compound	symmetry	system	theory	remark	result
IrO2	P42/mnm	Sc migration by the vacancy mechanism, on Ir's site, paired with a vacancy of Ir	r2SCAN	-	Bader charge of Sc (in the lowest state) 2.13 e; magnetic moment of Sc (in the lowest state) 0 μB; relaxation volume (in the lowest state) -0.1 Å³; shortest Sc-O distance (in the lowest state) 2.03 Å
initially unpassivated molybdenum (100) surface with bromine adsorbed to an areal density of 1.3 atoms/nm²	-	0.79 nm² slab cell	r²SCAN+rVV10	a rebuilt layer, which a real surface needn't reach; r2SCAN+rVV10's magnetism here may be an artefact	number of broken back bonds in the cell 1